Calculated properties

Formula  Space group  Theory  Remark  Energy of formation [eV/atom]
TaMoRuPt  Pmmm, No. 47  BEEF-vdW  -  -0.3
BaAuIn5  P4/mmm, No. 123  hybrid DFT (HSE06)  -  -0.3
YGaAl2  P4/mmm, No. 123  DFT-PBEsol  -  -0.5
Al3NPAs  P3m1, No. 156  DFT-PBEsol  -  -0.5
Al2B2PAs3  Cm, No. 8  r2SCAN+D4  doubtful: it includes the strain energy of another functional's geometry  -0.2
ordered Zn0.75Hg0.25Sn2  Pm-3m, No. 221  vdW-DF3-opt1  -  0.1
SrSi4O9  P-6c2, No. 188  DFT (r2SCAN)  -  -3.1
K3BiTe4  I-43m, No. 217  DFT (r2SCAN)  -  -0.8
PbSi4GeC4  Cm, No. 8  DFT (r2SCAN)  -  0.3
ScBiS2  P1, No. 1  PET-MAD-S 1.6 (machine-learned potential)  doubtful  -1.5
ordered ScSe0.5Te0.5  R-3m, No. 166  DFT-PBEsol  -  -1.4
ZrCuGe  P-62m, No. 189  hybrid DFT (HSE06)  doubtful: it includes the strain energy of another functional's geometry  -0.6